We ran B3LYP-D4/C-PCM with no outer waters on [Mg(C2H5O7P2)(H2O)4]− in water (octahedral, singlet, ligand bound by 2 phosphoryl O, protonated at alcohol O and phosphoryl O; ligand, in any protonation state: 1-hydroxyethane-1,1-diphosphonate) and found that its shortest bond length from Mg to the ligand's phosphoryl O is 2.028 Å, its d_max(Mg–O_phosphoryl) is 2.068 Å, its shortest Mg–O(aqua) bond length is 2.105 Å and its longest Mg–water bond distance is 2.125 Å.